Simulation summary

| compound | space group | case | theory | remark | result |
|---|---|---|---|---|---|
| C11b MoSi$_{2}$ bicrystal with P-for-Mo substitution at its (112)[1$\bar{1}$0] symmetric tilt boundary | - | 4.89 solute atoms per nm² | DFT-r2SCAN | - | closest P-Si approach 2.45 Å; closest P-Mo approach 2.64 Å; Bader charge q$_{B}$ of the P impurity -0.76 e; normal expansion relative to the clean grain boundary 0.37 Å |
| an isolated pair of neutral Rb atoms | - | lowest electronic state found, relative to the separate atoms | scalar-relativistic r2SCAN | not checked against measurements | energy relative to the separated atoms at R = 0.3 Å 8709.7 eV; energy relative to the separated atoms at R = 0.35 Å 5874.6 eV; energy relative to the separated atoms at R = 0.4 Å 4072.0 eV; energy relative to the separated atoms at R = 0.45 Å 2945.8 eV; energy relative to the separated atoms at R = 0.5 Å 2197.2 eV; energy relative to the separated atoms at R = 0.6 Å 1183.0 eV |
| amorphous Ga-Zn oxide (Ga:Zn = 5:1) | - | O atom (bonded to 2 Ga and 1 Zn; 3.38 Å from the defect) at an O vacancy (charge 0; the missing O was bonded to 3 Ga; nearest metals Ga at 1.5 Å, Ga at 1.9 Å, Ga at 2.5 Å, Ga at 3.1 Å and Ga at 3.5 Å) | DFT-r2SCAN | not checked against measurements; a learned potential made the glass; with the core hole its sign may differ | initial-state O 1s core-level shift (CLS) from the mean O binding energy in the defect-free film 0.21 eV; initial-state O 1s core-level binding energy shift relative to the same atom in the defect-free structure -0.09 eV |
| amorphous InGaZnO4 | - | In atom (with a share of the trapped electrons; neighbours O at 2.10, 2.10, 2.20, 2.29 and 2.42 Å; nearest metal Ga at 3.16 Å; 2.12 Å from the defect) at an O vacancy (charge 0; the missing O was bonded to 1 In, 1 Ga and 1 Zn; nearest metals Ga at 1.8 Å, In at 2.1 Å, Zn at 2.4 Å, Ga at 2.8 Å and Ga at 3.2 Å) | r2SCAN ΔSCF | not checked against measurements; a learned potential made the glass; it may ionize in a larger cell | In 3d chemical shift in binding energy, referenced to the average of all In sites in the defect-free film -0.56 eV |
| cation–anion codoped Pca2₁ HfO$_{2}$ (Y on 6.25% of cation sites, F on 3.12% of anion sites) | - | stress-free, one quasi-random Hf30Y2O62F2 cell, uniform polarization reversal with the polar and spacer layers swapping roles | r2SCAN+rVV10 | - | mean anion travel with respect to the cation sublattice 0.560 Å; anion effective charge Z$_{eff}$ averaged over its displacement -1.91 e |
| the hcp Ru(0001) / 11 atomic planes of Ta-terminated rock-salt TaN(111) / hcp Ru(0001) junction | - | listed from the bottom up, matched at 4:3:4 surface cells, strained by up to 0.3%, each crystal's close-packed rows turned from the last one's by 30° then 30° | DFT-PBEsol | the same calculation in r2SCAN missed its lab check; an idealized interface | adhesion strength as work of adhesion, TaN to overlying Ru 6.06 J/m^2 |
| Al | Fm$\bar{3}$m | interstitial oxygen paired with off-centre substitutional sulfur on the aluminum site, 108-site supercell | DFT-r2SCAN | not checked against measurements; may include binding to the vacancy beside S; only an order of magnitude, with no vibrational entropy | base-10 logarithm of the mass-action constant for pair formation at 100 °C (dilute solution, concentrations per host atom) 5.0; base-10 logarithm of the mass-action constant for pair formation at 400 °C (dilute solution, concentrations per host atom) 3.0 |
| Cl atom loss from gaseous CF$_{2}$Cl to form CF$_{2}$ | - | - | PBE0-D3(BJ)//ωB97X-D3(BJ) | not checked against measurements | bond strength (BDE, 0 K) 2.39 eV |
| gaseous NbBr⁺ | - | cation of: niobium monobromide | ωB97M-V//ωB97X-D3(BJ) | - | spin multiplicity of the ground state 4 |
| c-Si | - | substitutional Zn atom (ZnSi), neutral, 2 unpaired electrons | PBEsol (partly with r2SCAN force constants) + T-matrix and Boltzmann transport | the same calculation in r2SCAN missed its lab check; leaves out scattering by the defect's spin or reorientation; rough, as its electronic state depends on the k-points | defect concentration for a 10% reduction in lattice thermal conductivity at room temperature 4e+18 cm⁻³; defect concentration for a 50% reduction in lattice thermal conductivity at room temperature 8.4e+19 cm⁻³ |
| H adatom on Mo(110) precovered with 3.6 Br atoms per nm² | - | 1.12 nm² cell | r2SCAN+rVV10//rev-vdW-DF2 | the same calculation in rev-vdW-DF2 missed its lab check on clean surfaces | formation energy relative to H$_{2}$(g) -0.79 eV; ΔE$_{ads}$ relative to the clean surface (positive = weaker adsorption) 0.02 eV |
| silanol-terminated SiO$_{2}$(101) in the α-cristobalite structure, α$_{OH}$ = 4.9 OH/nm² (single silanols only) | - | reaction O-SiMe3* + ZnEt2 → O-ZnEt* + SiMe3Et (inhibitor's displacement; following O-H* + SiMe3(NMe2) → O-SiMe3* + HNMe2; the grafted Si is bonded to one O of the surface), 1.63 nm² cell | r2SCAN+rVV10 | not checked against measurements | ΔE$_{ads}$ before reaction (negative if bound) -0.74 eV; ΔE$_{rxn}$ from the separated reactants to the separated products 0.04 eV; energy of the adsorbed products relative to the separated reactants, before desorption -0.52 eV; desorption energy of the gaseous product 0.55 eV |
| wurtzite Al$_{0.67}$Sc$_{0.33}$N co-doped with Mg (2.08% of cation sites) and Hf (2.08% of cation sites) | - | stress-free, one quasi-random Al30Sc16HfMgN48 cell | r2SCAN+rVV10 | - | Q$_{Bader}$(Al), mean 2.49 e; Q$_{Bader}$(Sc), mean 1.88 e; Q$_{Bader}$(Mg), mean 1.69 e; Q$_{Bader}$(Hf), mean 2.35 e; Q$_{Bader}$(N), mean -2.27 e |
| electron-impact ion-pair formation from gas-phase CHI$_{3}$ giving CHI$_{2}$⁺ and I⁻ | - | - | PBE0-D3(BJ)//ωB97X-D3(BJ) | not checked against measurements | E$_{th}$ (thermochemical, 0 K) 6.70 eV |
| pristine monoclinic HfO$_{2}$($\bar{1}$11) | - | recoil ejection of O from the surface, kick along the outward normal to the O atom, which has 2 O-Hf bonds to the surface and is outermost, 1.31 nm² cell at 0 K, one trajectory after a recoil of 10.97 eV | r2SCAN molecular dynamics | - | restoring force on O at 4.82 fs 5.60 eV/Å; restoring force on O at 10.41 fs 5.69 eV/Å; restoring force on O at 16.16 fs 3.49 eV/Å; restoring force on O at 24.59 fs 1.46 eV/Å; restoring force on O at 34.21 fs 1.05 eV/Å; restoring force on O at 44.91 fs 0.73 eV/Å |
| Hf-doped wurtzite AlN with Hf on 18.8% of cation sites and charge-compensating vacancies on 6.25% of cation sites | - | stress-free, one quasi-random Al36Hf9N48 cell, uniform polarization reversal through the layered hexagonal structure | DFT-r2SCAN | the same calculation in r2SCAN+rVV10 missed its lab check; real films switch at far lower fields | intrinsic E$_{c}$ from the steepest slope of the path (forward) 14.3 MV/cm; E$_{c}$,int from the path's maximum slope, backward direction 16.1 MV/cm |
| argutite (GeO$_{2}$) | - | complex formed by a substitutional Si impurity at the Ge site and a vacant Ge site (SiGe–VGe), charge -4, C1 but nearly Cs symmetry, local vibrational mode: the only one, mostly of atoms other than the defect's Si | DFT-r2SCAN | - | squared amplitude of the normalised mass-weighted eigenvector on one O atom at a distance of 1.66 Å from the defect Si 0.65; kinetic energy fraction of the mode localized on an O atom near the defect 0.14; mode kinetic energy fraction on the defect Si 0.09 |
| clean (0001) face of Al$_{2}$O$_{3}$ in the alpha phase | - | Ru atom (bonded to 10 C, and to Al of the surface) of intact adsorbed Ru(EtCp)2, coverage 0.73 per nm² | HSE06 ΔSCF on r2SCAN+rVV10 geometries | not checked against measurements; less sure for a transition metal in a compound | core-level Ru 3d5/2 binding-energy shift (relative to Ru bonded to 10 C in gaseous Ru(EtCp)2) 0.66 eV |
| Mo at the Cu/β-Si$_{3}$N$_{4}$ coincidence phase boundary, (111) plane of Cu against (0001) plane of β-Si$_{3}$N$_{4}$ | - | substituting on the most compressed Cu site, one solute atom per 0.50 nm², matched at 9:1 surface cells, rotated by 0°, Si3N4 strained by -0.3% and -0.3% | DFT-r2SCAN | not checked against measurements; an idealized interface, with no sites tried inside the Si3N4 | energy of the segregated solute minus that of the solute on a substitutional site in bulk Cu 0.09 eV |
| oxygen interstitial near the heterointerface of an amorphous HfO$_{2}$ film on amorphous In$_{3}$GaZn$_{2}$O$_{8}$ | - | 5.9 Å into the amorphous HfO2 from interface 1, bonded to 2 Hf + 1 O at charge +2, bonded to 3 Hf at charge -2, Fermi level at the VBM of amorphous In3GaZn2O8, against O2 molecules | DFT-HSE06 | one site in one model; not checked against measurements | E^f (q = +1) 2.15 eV; E^f (q = 0) 0.68 eV; E^f (q = -1) 2.44 eV |
| W-doped SnO$_{2}$ (P42/mnm, 4.17% of Sn sites substituted, 1.1×10²¹ cm⁻³) | - | periodic array of neutral dopants, at the undoped r2SCAN lattice, no spin-orbit coupling | DFT-r2SCAN | not checked against measurements; dopant states pin the Fermi level, so the carrier count is an estimate | mean energy of the lowest majority-spin W d level in the conduction band (above the valence band edge) 3.04 eV; bottom of the lowest majority-spin W d level in the conduction band (above the valence band edge) 3.00 eV; top of the lowest majority-spin W d level in the conduction band (above the valence band edge) 3.08 eV; electron occupancy of the lowest spin-up (majority) W d level in the conduction band 33 %; share on W of the lowest majority-spin W d level in the conduction band 65 % |
| carbon-doped oxide (SiCOH) with one CH3 for every three Si (amorphous Si$_{30}$C$_{10}$O$_{55}$H$_{30}$ model) | - | reaction Si-O + HF → Si-F + H-O of one molecule with one Si-O bond, at one 1.63 Å bond picked for a low product, with the attacked Si bonded to 3 O and 1 C, and the leaving O to 2 Si at an angle of 151° to the bond | transition-state theory on r2SCAN+rVV10 | not checked against measurements; the glass is a bond-switching model; no tunnelling or back reaction | log10 of the frequency factor in s⁻¹ at 25 °C, zero-point term included 13.8; log10(k/s⁻¹) at 400 °C, with the molecule already next to the bond 7.0; log10 of the rate in s⁻¹, normalized per bond, at the equilibrium gas loading for 1 bar and 400 °C 0.3; log10 of the frequency factor in s⁻¹ at 400 °C, zero-point term included 13.1; log10(k/s⁻¹) at 900 °C, with the molecule already next to the bond 9.3; log10 of the rate in s⁻¹, normalized per bond, at the equilibrium gas loading for 1 bar and 900 °C 2.5 |
| the reaction RhCl(CO)2* + BH2* → Rh(CO)2* + BH2Cl* on Rh(211) | - | - | harmonic transition-state theory on RPBE//rev-vdW-DF2 | - | log10(k$_{f}$/s⁻¹) at 200 °C, per site at unit coverages 4.3; log10(k$_{f}$/s⁻¹) at 300 °C, per site at unit coverages 5.8; log10(k$_{f}$/s⁻¹) at 400 °C, per site at unit coverages 6.8; log10 of the reverse rate constant in s⁻¹ at 300 °C, per site at unit coverages 7.8 |
| the gas-phase reaction [Ca(NH2)2]2 → 2 Ca(NH2)2 | - | - | CCSD(T)//PBE0-D3(BJ) | not checked against measurements | dissociation enthalpy ΔH at 298 K 316.1 kJ mol⁻¹ |